1. RbBaFeO3 [#64]: PBE+U length of lattice vector a 5.953 Å, cell parameter along the b axis 11.82 Å, c 13.04 Å
2. Co3Au3Sn2 [#38], uniaxial strain ε = -1% along [100]: DFT (PBEsol) length of lattice vector a 4.038 Å, cell parameter along the b axis 5.652 Å, c 11.35 Å, theoretical density 12.88 g/cm^3, average nearest-neighbour interatomic distance 2.584 Å, smallest first-neighbour distance of tin 2.631 Å
3. InAl2N3 [#156], (0001) biaxial strain, ε = -3%: DFT (PBEsol) length of lattice vector a 3.132 Å, c 8.130 Å, theoretical density 5.068 g/cm^3, average nearest-neighbour interatomic distance 1.907 Å, smallest first-neighbour distance of indium 2.063 Å, maximum distance from In to its first-shell neighbors 2.156 Å
4. NaBiS2 [#166], (0001) biaxial strain, ε = -1%: DFT (PBE) length of lattice vector a 4.028 Å, c 20.60 Å, theoretical density 5.095 g/cm^3, average nearest-neighbour interatomic distance 2.868 Å, smallest first-neighbour distance of sodium 2.939 Å, maximum distance from Na to its first-shell neighbors 2.939 Å
5. Ta3CN2 [C2/m], +1% uniaxial strain along [100]: r2SCAN meta-GGA length of lattice vector a 10.18 Å, cell parameter along the b axis 4.367 Å, c 6.279 Å, theoretical density 14.74 g/cm^3, average nearest-neighbour interatomic distance 2.179 Å, smallest first-neighbour distance of tantalum 2.158 Å
6. Ti2Ni2AlSb [#160], (0001) biaxial strain, ε = -0.8%: DFT (PBEsol) length of lattice vector a 4.034 Å, c 20.17 Å, theoretical density 6.342 g/cm^3, average nearest-neighbour interatomic distance 2.437 Å, smallest first-neighbour distance of titanium 2.368 Å, maximum distance from Ti to its first-shell neighbors 2.950 Å
7. Co2Ag2As [#66]: DFT (PBE) length of lattice vector a 7.159 Å, cell parameter along the b axis 8.196 Å, c 5.115 Å
8. NaCl-type TbN: DFT (PBE) length of lattice vector a 4.908 Å, theoretical density 9.714 g/cm^3, average nearest-neighbour interatomic distance 2.454 Å, smallest first-neighbour distance of terbium 2.454 Å, maximum distance from Tb to its first-shell neighbors 2.454 Å; vs experiment: a = 4.933 Å (NaCl type), density 9.57 g/cm³ (X-ray density)
9. CuMnZr2F11 [#12]: PBE+U length of lattice vector a 9.132 Å, cell parameter along the b axis 6.996 Å, c 7.913 Å, lattice angle β of the conventional cell 117.1 °
10. ordered Si2.5Sn0.5C2 [#160]: rev-vdW-DF2 length of lattice vector a 3.082 Å, c 48.79 Å, theoretical density 3.813 g/cm^3, average nearest-neighbour interatomic distance 1.918 Å, smallest first-neighbour distance of tin 2.270 Å, maximum distance from Sn to its first-shell neighbors 2.270 Å
11. VSn2S3Se3 [#156], (0001) biaxial strain, ε = -1%: PBE+D3(BJ) length of lattice vector a 3.581 Å, c 17.63 Å, theoretical density 5.270 g/cm^3, average nearest-neighbour interatomic distance 2.563 Å, smallest first-neighbour distance of sulfur 2.560 Å, maximum distance from S to its first-shell neighbors 2.564 Å
12. ordered Al0.5Ga1.5O3 [#8], (001) biaxial strain, ε = +0.75%: DFT (PBEsol) length of lattice vector a 12.24 Å, cell parameter along the b axis 3.029 Å, c 5.751 Å, theoretical density 5.334 g/cm^3, average nearest-neighbour interatomic distance 1.861 Å, smallest first-neighbour distance of oxygen 1.834 Å
13. TaNb5N6 [#189], (0001) biaxial strain, ε = +0.8%: DFT (PBEsol) length of lattice vector a 5.159 Å, c 5.490 Å, theoretical density 9.574 g/cm^3, average nearest-neighbour interatomic distance 2.192 Å, smallest first-neighbour distance of tantalum 2.186 Å, maximum distance from Ta to its first-shell neighbors 2.186 Å
14. Ti3C2 MXene [P63/mmc], at 4 GPa: DFT (PBEsol) length of lattice vector a 3.019 Å, c 14.82 Å, theoretical density 4.758 g/cm^3, average nearest-neighbour interatomic distance 2.065 Å, smallest first-neighbour distance of carbon 2.041 Å, maximum distance from C to its first-shell neighbors 2.160 Å
15. face-centered cubic Re: DFT (PBE) length of lattice vector a 3.914 Å, theoretical density 20.63 g/cm^3, average nearest-neighbour interatomic distance 2.768 Å; vs experiment: Re (hexagonal close-packed, P63/mmc): density 21.04 g/cm³
16. ordered Mg0.25Zn0.75O [#156], (0001) biaxial strain, ε = -0.5%: DFT (PBE) length of lattice vector a 3.276 Å, c 10.57 Å, theoretical density 4.807 g/cm^3, average nearest-neighbour interatomic distance 1.995 Å, smallest first-neighbour distance of magnesium 1.980 Å, maximum distance from Mg to its first-shell neighbors 1.997 Å
17. rock-salt SnAs [Fm-3m]: DFT (PBEsol) length of lattice vector a 5.716 Å, theoretical density 6.888 g/cm^3, average nearest-neighbour interatomic distance 2.858 Å, smallest first-neighbour distance of tin 2.858 Å, maximum distance from Sn to its first-shell neighbors 2.858 Å; vs experiment: a = 5.7 Å (rock salt)
18. Mn6RuPdN2 [#123]: DFT (PBE) (remark: doubtful) length of lattice vector a 3.878 Å, c 7.775 Å, theoretical density 8.026 g/cm^3, average nearest-neighbour interatomic distance 2.093 Å, smallest first-neighbour distance of manganese 1.942 Å, maximum distance from Mn to its first-shell neighbors 1.946 Å
19. delta′-NbN, uniaxial strain ε = +1.6% along [0001]: DFT (PBEsol) length of lattice vector a 2.948 Å, c 5.592 Å, theoretical density 8.438 g/cm^3, average nearest-neighbour interatomic distance 2.202 Å, smallest first-neighbour distance of nitrogen 2.202 Å, maximum distance from N to its first-shell neighbors 2.202 Å; vs experiment: unstrained NbN (NaCl type, Fm-3m): density 8.4 g/cm³; unstrained NbN (δ', anti-NiAs type, P63/mmc): a = 2.968, c = 5.549 Å (298 K)
20. ordered BaZr0.5Ti0.5S3 [#164]: DFT (PBEsol) length of lattice vector a 6.709 Å, c 5.968 Å, theoretical density 4.327 g/cm^3, average nearest-neighbour interatomic distance 2.625 Å
21. Li2SnWS6 [R3]: DFT (PBEsol) length of lattice vector a 6.253 Å, c 18.70 Å, theoretical density 4.004 g/cm^3, average nearest-neighbour interatomic distance 2.380 Å
22. BaPbTeSe [R3m], -0.5% uniaxial strain along [0001]: DFT (PBE) length of lattice vector a 4.707 Å, c 22.84 Å, theoretical density 6.265 g/cm^3, average nearest-neighbour interatomic distance 3.251 Å, smallest first-neighbour distance of lead 3.238 Å, maximum distance from Pb to its first-shell neighbors 3.268 Å
23. ordered Mg0.5Zn0.5Cl2 [#12], (100) biaxial strain, ε = +0.8%: PBE+D3(BJ) length of lattice vector a 11.86 Å, cell parameter along the b axis 3.618 Å, c 6.260 Å, theoretical density 2.907 g/cm^3, average nearest-neighbour interatomic distance 2.487 Å, smallest first-neighbour distance of chlorine 2.483 Å
24. CO2 [Ima2], +2% biaxial strain in the (010) plane: DFT (PBEsol) length of lattice vector a 8.772 Å, cell parameter along the b axis 6.235 Å, c 4.117 Å, theoretical density 2.596 g/cm^3, average nearest-neighbour interatomic distance 1.395 Å, smallest first-neighbour distance of carbon 1.383 Å; vs experiment: unstrained CO2 (dry ice, Pa-3): density 1560 kg/m³, or 1.56 g/cm³